Calculated properties

DD-RSH-CAM gives As in an interstitial position (Asᵢ) in corundum-type Ga₂O₃ (remark: a lower state may be missing; a charge may not be stable; a further charge may be stable; this method missed its lab check) a lowest charge state that is stable of -1 e.
r2SCAN with HSE06 band edges gives Si in an interstitial position (Siᵢ) in t-ZrO₂ (remark: a further charge may be stable; a lower state may be missing; the guest may have taken a host atom's site) a lowest charge state that is stable of 0.00 e.
r2SCAN with HSE06 band edges gives Cu in an interstitial position (Cuᵢ) in alpha-BeO (remark: a lower state may be missing; the carriers may be the host's own; a further charge may be stable) a lowest charge state that is stable of -1 e.
r2SCAN+rVV10 with HSE06 band edges predicts that an Y-on-Zn substitution (Y_Zn) in sphalerite ZnTe (remark: this method missed its lab check) has a lowest charge state that is stable of -1 e.
DD-RSH-CAM predicts that a Rh-on-B substitution (Rh_B) in h-BN has a lowest charge state that is stable of -3 e.
DD-RSH-CAM predicts that an Y-on-Al substitution (Y_Al) in alpha-Al₂O₃ (space group R3̄c) has a lowest charge state that is stable of -2 e.
r2SCAN+rVV10 with HSE06 band edges predicts that a C-on-S substitution (C_S) in wurtzite CdS (space group P6₃mc) (remark: a charge may not be stable; a further charge may be stable) has a lowest charge state that is stable of -2 e.
r2SCAN with HSE06 band edges gives a Sb-on-Sc substitution (Sb_Sc) in ScAl₇N₈ (space group Cm) (ordered alloy) (remark: a charge may not be stable) a lowest charge state that is stable of -2 e.